## lead magnesium oxide PbMgO<sub>3</sub> (space group R3c, #161)
DFT (r2SCAN) results
B<sub>0</sub>: 135 GPa

## eta-Mn<sub>3</sub>N<sub>2</sub>
DFT (r2SCAN) results
B<sub>0</sub>: 138 GPa

## intermetallic V<sub>3</sub>W<sub>5</sub>Cu<sub>2</sub> (space group P4mm, #99)
DFT (r2SCAN) results
magnetic moment: 0.00 μ_B/atom

## Mg2Ni2AlRuO8 (space group Cmm2)
r2SCAN+U results
crystal density: 4.79 g/cm³